Computed values

A neutral Se vacancy (site 1 of 3) in NbW3S2Se6 (Imm2) (24-atom cell) was studied in rVV10, where its electronic DOS in a window of about ±0.4 eV centered on the Fermi energy equals 0.243 states/eV per atom. Within DFT-r2SCAN, V_{Al}⁰ in tetragonal Al₂Mo₂Ti (P4/mbm) (cell size N_atoms = 30) is found to have an electronic DOS in a window of about ±0.4 eV centered on the Fermi energy of 0.425 states/eV per atom. orthorhombic Mg₂BaTeS₂ (Immm) was studied in RS-DDH, where its calculated Eg equals 2.3 eV. triclinic InTlAs₂P₄Se₁₂ (P1) was studied in DFT-r2SCAN, where its electron effective mass m* equals 0.49 mₑ. Within DFT-PBEsol, a (112̄0)-oriented surface of rhombohedral ordered Mg₀.₄Zn₀.₆S₀.₈Te₀.₂ (R3m) (3.9 Å thick film) is found to have a valence band maximum below the vacuum level of 6.0 eV. hexagonal Ga₃NiRh₂Hf₃ (P6̄2m) was studied in DFT-PBEsol, where its enthalpy of formation equals -0.8 eV/atom. A (100)-oriented surface of tetragonal IrCs₂Cl₄Br₂ (I4/mmm) (3.7 Å thick film) was studied in r2SCAN+SOC (remark: doubtful), where its maximum atom-resolved spin moment equals 0.046 Bohr magnetons. Within DFT-r2SCAN, a neutral Au-on-Sc antisite in MgScAu2Si2 (P-6m2) (24-atom cell) is found to have an electronic DOS in a window of about ±0.4 eV centered on the Fermi energy of 0.277 states/eV per atom. trigonal Co₂Ru₃Mo₂ (P3m1) was studied in optB88-vdW (remark: doubtful: it includes the strain energy of another functional's geometry), where its enthalpy of formation equals 0.2 eV/atom. A (110)-oriented surface of monoclinic Gd₂OS₂ (P2₁/c) (10.6 Å thick film) was studied in DFT-r2SCAN, where its valence band maximum below the vacuum level equals 4.9 eV. Within optB88-vdW, a (010)-oriented film of In₅Ag (ca. 13 Å thick, outermost indium exchanged for lead) (remark: doubtful) is found to have an electronic DOS in a window of about ±0.2 eV centered on the Fermi energy of 0.489 states/eV per atom. A (110)-oriented film of CrTa₃ (ca. 9 Å thick) was studied in optPBE-vdW, where its electronic DOS in a window of about ±0.2 eV centered on the Fermi energy equals 1.039 states/eV per atom. Within DFT-HSE06, a (100)-oriented surface of tetragonal Hf₂Si (I4/mcm) (6.5 Å thick film) (remark: doubtful: it includes the strain energy of another functional's geometry) is found to have a surface energy per unit area of 2.8 J m⁻². A (112̄0)-oriented surface of hexagonal ordered MnCoSi₀.₅Ge₀.₅ (P6̄m2) (7.9 Å thick film) was studied in DFT-HSE06 (remark: doubtful), where its work function equals 4.5 eV. orthorhombic Co₃TaTi₂ (Imma) was studied in PET-OMat-S (machine-learned potential), where its volume per atom equals 13 A^3/atom. Within DFT-HSE06, Ga_{Cd} (site 1 of 4) in triclinic Cd₄Mg₃Se₂Te₅ (P1) (1 out of 8) is found to have a calculated largest spacing between adjacent energy levels near the Fermi level of 1.572 eV and a calculated electronic gap between occupied and empty levels of 0.000 eV. Within DFT-r2SCAN, a (110)-oriented film of ZnAu₂Y₃ (ca. 13 Å thick, outermost gold exchanged for silver) is found to have a calculated Eg of 0.0 eV. Within DFT-r2SCAN, rhombohedral SnZnRh₄Sc₂ (R3̄m) is found to have an electronic DOS in a window of about ±0.2 eV centered on the Fermi energy of 0.176 states/eV per atom. Within DFT-PBEsol, tetragonal NbZr₂Hf₂N₅ (I4mm) is found to have an electronic DOS in a window of about ±0.2 eV centered on the Fermi energy of 0.299 states/eV per atom, a Hill-averaged shear modulus GH of 165.3 GPa, an E_VRH of 415.4 GPa, a C11 of 509.1 GPa, a C12 of 245.0 GPa and a C13 of 110.4 GPa. Within DFT-r2SCAN, a (112̄0)-oriented film of In₂CuNi₂ (roughly 8 angstroms thick, using the ordered phase's crystallographic axes, outermost indium atoms replaced by tin) is found to have a work function of 4.6 eV. Within GAM, V_{Ba}⁰ in tetragonal SnNi₂BaSb (P4/nmm) (cell size N_atoms = 30) is found to have an electronic DOS in a window of about ±0.4 eV centered on the Fermi energy of 0.725 states/eV per atom. Within PET-MAD-S 1.6 (machine-learned potential), the (001) surface of Ti2Pt3 (Cmcm) (9.2 Å film) is found to have a surface energy per unit area of 1.6 J m⁻². A neutral Al-on-Sc antisite in ScZnGaAl (Pmmm) (32-atom cell, from the pure elements) was studied in r2SCAN+rVV10, where its formation enthalpy equals 2.9 eV. A two-dimensional structure of monoclinic PtNbS₂Se₂ (Pm) (5 ML) was studied in r2SCAN+D3(BJ), where its electronic DOS in a window of about ±0.2 eV centered on the Fermi energy equals 0.514 states/eV per atom.